{"compound": "shorted metal-ferroelectric-metal structure of Pca2_1 HfO₂(111) with Ru(0001) as top and bottom electrodes", "system": "6 cation planes thick, hcp Ru strained to fit the film, abrupt single-domain model, polarization counted from cubic fluorite, with 1/2 F added for each outermost cation at its top interface, polarized away from the top interface", "method": "r2SCAN+rVV10", "remark": "not checked against measurements; includes any change in the interface's reconstruction", "energy change from the stoichiometric interface (relative to F2 at 0 K, uncorrected) [eV per F added]": -3.38}